According to HSE06 hybrid DFT, interstitial H near the interface of SiO2 on Si(111) (3.4 Å into the amorphous SiO2 from interface 1, bonded to 1 O at charge +1, bonded to 1 Si at charge -1) (remark: one site in one model; shallow levels aren't counted; includes a wider rearrangement of the stack; its rebonding leaves an atom further out short of a bond) has a stable charge with the Fermi level at the VBM of Si of 1 e and a stable charge with the Fermi level at the CBM of Si of -1 e.